Calculated properties

r2SCAN predicts that orthorhombic Li₃SbO₄ (Pmn2₁, no. 31) (remark: doubtful: it includes the strain energy of another functional's geometry) has an E_form of -2.0 eV atom⁻¹.

PBE predicts that tetragonal ordered Sc₀.₅In₀.₅N (P4/mmm, no. 123) (pressure: 6 GPa) has a min. optical phonon freq. at Γ (imag. as negative) of 152.9 cm⁻¹.

PBEsol predicts that Pb2TiSnO6 (Pmm2) (+3.38% shear strain between [100] and [001]) has an avg. NN distance r_NN of 2.023 Å, a d_min(Pb–first shell) of 2.437 Å and a largest Pb–ligand distance in the first coordination shell of 3.016 Å.

PBEsol gives trigonal Cd₂AsCl (P3m1, no. 156) (under uniaxial strain of +1% in the [0001] direction) a min. optical phonon freq. at Γ (imag. as negative) of 30.42 cm⁻¹.